First-principles data

Task: estimate the DFT-LDA result for polar orthorhombic HfO₂ (space group 29) with cation-site Y at 12.5% and compensating O vacancies on 3.12% of the O sublattice (uniform cation-plane-crossing switching path through Pbcm (oxygen crosses), (001) film, ε_biax = -2%, one quasirandom Hf₂₈Y₄O₆₂ cell) (remark: the same calculation in r2SCAN+rVV10 missed its lab check; real films switch at far lower fields).
Answer: homogeneous-switching coercive field from the path's steepest slope, forward 25.5 MV/cm and ideal coercive field from the steepest point of the switching energy profile, backward 18.9 MV/cm